Q: What does DFT (r2SCAN) give for Sr2Pt6GaGe [C2/m]?
A: The wavelength of the reflectance dip is 550 nm and the dip reflectance is 49 %.

Task: estimate the r2SCAN+SOC result for Cs2Na2CeS4 [C2/m].
Answer: spin-splitting energy ΔE (VB) 0.00 meV, valence-band spin-splitting strength αv 0.00 eV Å, spin splitting of the conduction band 0.00 meV and conduction-band spin-splitting constant α 0.00 eV Å

Q: What does r2SCAN+rVV10 give for MgAs2S4 [C2/m]?
A: The hole band mass in a direction inclined at 21° to [001] is 0.42 m₀, the m*h,b is 0.75 m₀ and the hole effective mass along a direction 14° from [101] is 2.5 m₀.

Task: estimate the DFT (r2SCAN) result for Y4PtGa12 [Im-3m].
Answer: computed band gap 0.0 eV